Calculated properties

Sb$_2$AsS$_2$, neutral arsenic vacancy in a sheet, 30-atom cell, from the pure elements; PBEsol; defect formation enthalpy ΔH$_f$ 1.2 eV
CaAu$_6$Ge$_2$ in P4/mmm, neutral gold vacancy (12-fold site), 36-atom cell, from the pure elements; r2SCAN (remark: doubtful); defect formation enthalpy ΔH$_f$ 0.3 eV